Simulation summary

According to HSE, a Si-on-Zr substitution paired with a La-on-Zr substitution in monoclinic ZrO2 (space group P21/c, No. 14) (charge 0, spin 1/2, about C1 symmetry, nucleus: Zr with 7 O at 2.06 to 2.28 Å, 2.19 Å from the atom with the most spin) (remark: a lower, rearranged state exists) has a quadrupole interaction constant eQV_zz/h for zirconium-91 of 12.5 MHz, a quadrupolar asymmetry parameter ηQ of 0.86, a spin density integrated over the atom's Voronoi cell of -0.002 electrons, a net s-electron spin within the atom's projector augmented-wave sphere of -0.001 electrons and an integrated d spin density inside the atomic PAW sphere of -0.003 electrons.